{"formula": "underdense amorphous InGaZnO4 of density 5.53 g/cm³", "case": "O atom (bonded to 1 Ga and 3 Zn; 3.80 Å from the defect) at an O vacancy (charge 0; the missing O was bonded to 1 In, 1 Ga and 1 Zn; nearest metals Zn at 2.2 Å, In at 2.2 Å, Ga at 2.6 Å, Zn at 3.2 Å and Zn at 3.3 Å)", "xc": "DFT (r2SCAN)", "remark": "such values missed their lab check; a learned potential made the glass; it may ionize in a larger cell", "nuclear quadrupole coupling constant C_Q of ¹⁷O [MHz]": 1.50, "asymmetry parameter η of the electric field gradient tensor": 0.52}